DFT results

crystal & space group & method & result \\
\hline
Ce3PuO8 & Cmmm & r2SCAN+U & electrons per atom (filled shells, Ce 5d) 1.3; band centre from the valence band top (filled shells, Ce 5d) -3.38 eV; electrons per atom (filled shells, Ce 4f) 0.8; band centre from the valence band top (filled shells, Ce 4f) -1.81 eV; electrons per atom (filled shells, Pu 6d) 1.3; band centre from the valence band top (filled shells, Pu 6d) -3.44 eV \\
Na3La2UTe6 & C2/m & r2SCAN+rVV10 & electrons per atom (filled shells, La 5d) 1.8; electrons per atom (filled shells, La 4f) 0.2; band centre from the valence band top (filled shells, La 4f) -1.98 eV; electrons per atom (filled shells, U 6d) 2.0; electrons per atom (filled shells, U 5f) 3.2; band centre from the valence band top (filled shells, U 5f) -0.19 eV \\
Cs4 O12 Sr1 U3 & Im-3m & DFT-r2SCAN & electrons per atom (filled shells, O 2p) 4.7; band centre from the valence band top (filled shells, O 2p) -1.90 eV \\
ZnMnSnS4 & Imma & DFT-r2SCAN & electrons per atom (filled shells, Zn 3d) 10; band centre from the Fermi level (filled shells, Zn 3d) -7.36 eV; electrons per atom (filled shells, Mn 3d) 5.3; band centre from the Fermi level (filled shells, Mn 3d) -2.94 eV; electrons per atom (filled shells, Sn 5s) 1.2; band centre from the Fermi level (filled shells, Sn 5s) -9.06 eV \\
Ba2In2SnBi4 & C2/m & r2SCAN+rVV10 & electrons per atom (filled shells, Ba 5p) 6.0; band centre from the Fermi level (filled shells, Ba 5p) -14.41 eV; electrons per atom (filled shells, In 5s) 1.4; band centre from the Fermi level (filled shells, In 5s) -5.31 eV; electrons per atom (filled shells, In 5p) 1.9; electrons per atom (filled shells, Sn 5s) 1.8 \\
Sc12Pt6In & Im-3 & DFT-r2SCAN & electrons per atom (filled shells, Sc 3d) 1.8; band centre from the Fermi level (filled shells, Sc 3d) -1.79 eV; electrons per atom (filled shells, Pt 5d) 9.0; band centre from the Fermi level (filled shells, Pt 5d) -3.83 eV; electrons per atom (filled shells, In 5s) 1.3; band centre from the Fermi level (filled shells, In 5s) -5.85 eV \\
KNH2SeO3 & P21/c & r2SCAN+rVV10 & electrons per atom (filled shells, K 3p) 6.0; band centre from the valence band top (filled shells, K 3p) -10.59 eV; electrons per atom (filled shells, N 2p) 4.2; band centre from the valence band top (filled shells, N 2p) -3.49 eV; electrons per atom (filled shells, H 1s) 0.5; band centre from the valence band top (filled shells, H 1s) -6.18 eV \\
Cd1 Hg2 Se2 Te1 & Cmc2_1 & r2SCAN+rVV10 & electrons per atom (filled shells, Hg 5d) 10; band centre from the Fermi level (filled shells, Hg 5d) -6.67 eV; electrons per atom (filled shells, Cd 4d) 10; band centre from the Fermi level (filled shells, Cd 4d) -8.37 eV; electrons per atom (filled shells, Te 5s) 1.9; band centre from the Fermi level (filled shells, Te 5s) -11.03 eV \\